Computed values

## Ti3Ni in Pm-3n
HISS results
calculated band gap: 0.00 eV

## CdS in R3m
revPBE0 results
calculated band gap: 2.97 eV
experimental value: CdS (wurtzite, zincblende): band gap = 2.42 eV (300 K, direct)

## Sn2SeS3 in R-3m
hybrid DFT (HSE06) results
calculated band gap: 1.63 eV

## BaZrAs2O8 in C2/m
evGW@r2SCAN results
calculated band gap: 7.65 eV